DFT results

Compound  Symmetry  System  Theory  Remark  Result
Sc₄AgNi₂Li  R3̄m  -  BEEF-vdW  -  enthalpy of formation -0.26 eV/atom
Sc₃Ag₃CrSe₈  R3̄m  -  r²SCAN  -  magnetization M 0.19 Bohr magnetons per atom
In₂B₄PSb₅  P3m1  -  HSE  -  density of electronic states g(E) within roughly 0.4 eV on either side of the Fermi level 0.267 states/eV per atom
Ga₂B₆N₅P₃  P3m1  -  r²SCAN  -  calculated min. direct gap 0.630 eV
HgMg₂S₂Te  P3m1  -0.5% uniaxial strain along [0001]  vdW-DF3-opt1  -  cell volume per atom 26.6 Å³ per atom
TiMnPtAl  F4̄3m  -  PET-OMat-S (machine-learned potential)  without LO-TO splitting  ω_max(Γ) 316 1/cm
CuAl₂PSe₂  I4̄m2  -  GGA-PBEsol  doubtful  low-frequency dielectric constant 10.3
Pd₂Pt₄Ge₃  Amm2  +2% uniaxial strain along [010], other dimensions held  LDA  -  calculated energy gap 0.00 eV
Sr₄AuCu₃  Pmm2  -  PET-OMat-S (machine-learned potential)  without LO-TO splitting  ω_max(Γ) 144 1/cm
BiIrF₆  R3̄  -  GGA-PBEsol  -  hole effective mass m_h* harmonically averaged over directions 2.690 m0
MgAu₂F₁₂  P4̄m2  at 1 GPa  r2SCAN+D3(BJ)  -  lattice constant a 5.875 Å; c-axis length 6.299 Å; volumetric mass density 4.935 g/cm3; mean nearest-neighbour distance 1.943 Å; minimum first-shell coordination distance d_min of F 1.900 Å; d_max from F to its first coordination shell 1.930 Å
SiSn  P-4m2  -  GFN1-xTB (tight binding)  -  Hill shear modulus 22.41 GPa; Hill-averaged Young's modulus 60.69 GPa; C11 104.9 GPa; C12 43.22 GPa; C13 58.21 GPa; C33 94.68 GPa